cleavage of the GeCl<sub>2</sub>–O bond in gas-phase GeOCl<sub>2</sub> / CCSD(T)//ωB97X-D3(BJ) (remark: not checked against measurements) / bond dissociation energy at 0 K: 3.43 eV
the gas-phase dissociation MgH(iPr) → Mg(iPr) + H / CCSD(T)//ωB97X-D3(BJ) (remark: not checked against measurements) / bond dissociation energy at 0 K: 2.91 eV
the gas-phase dissociation AuMe(C2H4) → AuMe + C2H4 / PBE0-D3(BJ)//ωB97X-D3(BJ) (remark: not checked against measurements) / bond dissociation energy at 0 K: 1.26 eV
the gas-phase dissociation acnac → CH3C(O)CHC(CH3)NCH2 + H, parent molecule: the neutral radical of the 4-methylamino-3-penten-2-onato ligand / B2GP-PLYP-D3(BJ)//ωB97X-D3(BJ) (remark: not checked against measurements) / bond dissociation energy at 0 K: 1.77 eV
reaction Lu(OH)<sub>3</sub>(g) → Lu(OH)<sub>2</sub>(g) + OH(g) / B2GP-PLYP-D3(BJ)//ωB97X-D3(BJ) (remark: not checked against measurements) / bond dissociation energy at 0 K: 5.12 eV
cleavage of the TaH<sub>4</sub>–H bond in gas-phase TaH<sub>5</sub> / r²SCAN-D4//ωB97X-D3(BJ) (remark: not checked against measurements) / bond dissociation energy at 0 K: 2.70 eV
gas-phase dissociation Ti(NMe2)(OH) → Ti(NMe2) + OH / CCSD(T)//ωB97X-D3(BJ) (remark: not checked against measurements; a ground state's spin is unsure) / bond dissociation energy at 0 K: 5.45 eV
gas-phase dissociation SnMe(SiH3) → SnMe + SiH3 / ωB97M-V//ωB97X-D3(BJ) (remark: not checked against measurements) / bond dissociation energy at 0 K: 2.20 eV
gas-phase dissociation ZrCl2(OiPr) → ZrCl(OiPr) + Cl / ωB97M-V//ωB97X-D3(BJ) (remark: not checked against measurements; a ground state's spin is unsure) / bond dissociation energy at 0 K: 5.43 eV
dissociation of gaseous AuF into Au and F atoms / CCSD(T)//ωB97X-D3(BJ) (remark: not checked against measurements) / bond dissociation energy at 0 K: 2.99 eV
gas-phase dissociation Si(OMe)(OEt) → Si(OMe) + OEt / r²SCAN-D4//ωB97X-D3(BJ) (remark: not checked against measurements; a structure keeps a stray imaginary mode) / bond dissociation energy at 0 K: 4.49 eV
the gas-phase dissociation Zr(NH2)3 → Zr(NH2)2 + NH2 / r²SCAN-D4//ωB97X-D3(BJ) (remark: not checked against measurements; a ground state's spin is unsure) / bond dissociation energy at 0 K: 4.40 eV
the gas-phase dissociation YCl2(NEtMe) → YCl2 + NEtMe / B2GP-PLYP-D3(BJ)//ωB97X-D3(BJ) (remark: not checked against measurements) / bond dissociation energy at 0 K: 3.79 eV
the gas-phase dissociation HfCl3(Me-amd) → HfCl2(Me-amd) + Cl, Me-amd: N,N'-dimethylacetamidinato / r²SCAN-D4//ωB97X-D3(BJ) (remark: not checked against measurements) / bond dissociation energy at 0 K: 5.19 eV
gas-phase dissociation Zn(NEt2) → Zn + NEt2 / CCSD(T)//ωB97X-D3(BJ) (remark: not checked against measurements) / bond dissociation energy at 0 K: 0.64 eV
reaction IrH(PF<sub>3</sub>)<sub>4</sub>(g) → IrH(PF<sub>3</sub>)<sub>3</sub>(g) + PF<sub>3</sub>(g) / ωB97M-V//ωB97X-D3(BJ) (remark: not checked against measurements) / bond dissociation energy at 0 K: 1.86 eV